First-principles data

dissociation of adsorbed SiI3OH into adsorbed SiI3 and OH on the Si-terminated Mo3Si(110) surface | harmonic transition-state theory on optB88-vdW//rev-vdW-DF2 (remark: the same calculation in rev-vdW-DF2 missed its lab check on barriers; DFT didn't follow the whole path) | log10 k_fwd (s⁻¹) at 200 °C 1.0 | log10 k_fwd (s⁻¹) at 300 °C 3.1 | log10 k_fwd (s⁻¹) at 400 °C 4.6 | log10 of the reverse rate coefficient in s⁻¹ per surface site at 300 °C, for unit coverages of the reacting species 2.4 | log10 of the reactive uptake coefficient per gas-surface collision at T = 300 °C 0.0
tantalum phosphide (I4_1md, tetragonal), freestanding 0.5 nm thick membrane with (100) surface orientation, made, 3 monolayers | DFT-r2SCAN (remark: magnetic here, unlike the bulk, perhaps spuriously) | largest atomic moment, m_max 0.37 μB | minimum local magnetic moment (negative if antiparallel to the largest) -0.05 μB | sum of local magnetic moments per 12-atom cell 0.65 μB
RhZn (Pm-3m) | rev-vdW-DF2 | volume per atom 13.5 Å3/atom
second transition state in the aqueous cleavage of the Si-O bond of Si(CH3)3-OSiH3 (a cluster model of a low-k organosilicate) by water (helped by ethylenediamine), 3 further explicit waters, etchant at 1 mol/L, associative path; at this point: Si-O breaks | B3LYP-D4/C-PCM | Si–O(leaving group) distance 2.224 Å | imaginary frequency magnitude 94 cm⁻¹
amorphous SiO2 with 4.1 OH/nm², reaction [C5H9O2]* + Mo(CO)6 → [C5H9O2]Mo(CO)5* + CO at a full inhibitor layer of pivalic acid (bound by tBuCOOH + OH* → C5H9O2* + H2O; 2.8 per nm²), less one molecule per cell,, 1.45 nm² surface unit cell | optB88-vdW//r2SCAN+rVV10 (remark: not checked against measurements; one patch of a glass that a learned potential made; the slab has a lower form) | reaction energy to the adsorbed products, relative to the separated reactants 0.06 eV
monoclinic hafnium oxide, hydrogen–oxygen defect pair (H_{i}–O_{i}), charge +1, at a 3-fold site of O, C1 symmetry, atom: the defect's H, with 1 O and 1 Hf as neighbours | DFT-r2SCAN | valence angle ∠(O–H–Hf) 67 ° | H...O separation to the closest acceptor toward which the O-H bond is directed 1.88 Å | O···O separation in the O–H···O contact with the nearest acceptor that the bond faces 2.54 Å | O–H···O bond angle for the closest acceptor that O–H points towards 122 °
an O vacancy with added N near the interface of amorphous Al2O3 on amorphous InGa3Zn2O8, 5.2 Å into the amorphous Al2O3 from interface 1 | DFT-r2SCAN (remark: one site in one model; a lower structure may be missing; not checked against measurements) | N binding energy at fixed charge state q = +2 (free-atom reference, positive = bound) 2.30 eV | energy gain on capture of a free N atom (positive if bound), Fermi level at the a-InGa3Zn2O8 valence band maximum 2.97 eV | N binding energy with EF at midgap of a-InGa3Zn2O8 (free-atom reference, positive = bound) 2.52 eV | energy required to remove the N atom to a free atom, with the Fermi level at the CBM of amorphous InGa3Zn2O8 4.48 eV
bixbyite indium oxide (Ia-3, cubic), beryllium at the indium position (BeIn), charge -1, on the In site with 6 O at 2.13 to 2.23 Å, atom: O with 3 In at 2.06 to 2.14 Å, 3.1 Å from the defect | HSE06 ΔSCF on r2SCAN geometries (remark: such values missed their lab check) | EB(O 1s) − EB(O 1s, perfect crystal) -1.19 eV
interstitial H in a non-crystalline In-Ga-Zn mixed oxide (In:Ga:Zn = 3:2:1 by moles of metal), 174-atom supercell, sample 4 | HSE06 (relaxed in HSE06) + transition-state theory with r2SCAN prefactors (remark: a learned potential made the glass; the activation energy is too high, to judge by measurements) | activation energy of the defect diffusion coefficient, charge +1, 100–400 °C 1.14 eV | base-10 logarithm of the diffusivity prefactor D0 in cm²/s in the +1 charge state, 100–400 °C -2.2
Mo3S3Br (R-3, rhombohedral), cell and coordinates from the r²SCAN meta-GGA | LAK | (ρ₀λ)_a, constant mean free path 36.3 ×10⁻¹⁶ Ω m² | c-axis ρ₀λ figure of merit in the constant-mean-free-path approximation 40.1 ×10⁻¹⁶ Ω m² | ratio λ/⟨σ⟩ of mean free path to direction-averaged conductivity (constant λ) 37.5 ×10⁻¹⁶ Ω m²
the reaction HF* → F* + H* on Ru/Si-terminated CsCl-type RuSi(110) | rev-vdW-DF2 (remark: not checked against measurements) | reaction energy relative to isolated adsorbed species, without coadsorbate interactions -0.85 eV
zinc blende boron nitride, carbon at the boron position (CB) | DD-RSH-CAM (remark: this method missed its lab check) | highest thermodynamically stable charge state 1 e | lowest stable net charge -1 e
MoH2Cp2 adsorbed on Mo(321) | RPBE//rev-vdW-DF2 (remark: the same calculation in rev-vdW-DF2 missed its lab check on binding energies) | free energy of adsorption with harmonic vibrational contributions at 200 °C and 10 Pa -1.03 eV | free energy of adsorption with harmonic vibrational contributions at 300 °C and 10 Pa -0.75 eV | free energy of adsorption with harmonic vibrational contributions at 400 °C and 10 Pa -0.48 eV
OSG (SiCOH) with one methyl group per Si atom (modeled as Si22C22O33H66), one CO molecule, bottleneck of one cell, d(center–nearest atom) = 1.75 Å in the unperturbed host, guest–host d_min = 2.43 Å for C···H | rev-vdW-DF2 on r2SCAN+rVV10 geometries (remark: not checked against measurements; the glass is a bond-switching model; what the saddle joins is unconfirmed; the top is approximate, as no saddle converged) | permeation barrier (highest point on the lowest-barrier path through the glass, relative to the free gas) 0.12 eV | migration barrier from the lowest-energy site to the highest saddle point on the most favorable path through the glass 0.31 eV
Ir(111)-(2×2) with 0.25 ML of O in fcc sites, C atom (bonded to 2 H, and to 3 Ir of the surface) of intact adsorbed CH2, adsorbed at an areal density of 0.98/nm² | r2SCAN+rVV10 (remark: partly dissociated, with a bond stretched by over 18%; at best metastable, as a reacted form is lower) | smallest bonded C–H distance 1.09 Å | largest bond length d(C–H) 1.28 Å | minimum adsorbate–substrate bond length d(C–Ir) 2.01 Å | largest C(adsorbate)–Ir(surface) bond distance 2.18 Å | Δz above the uppermost heavy atom of the adsorbate-free surface 0.2 Å
polar orthorhombic ZrO2 with Ce substituting for 6.25% of the cations, polar-phase (001) in-plane lattice, ε∥ = -3%, this phase in its lowest-energy epitaxial orientation, single quasirandom Zr30Ce2O64 supercell | DFT-r2SCAN (remark: not checked against measurements) | short lattice constant of the pseudocubic cell 4.946 Å | median of the three pseudocubic lattice parameters 5.146 Å | longest edge of the pseudocubic cell 5.364 Å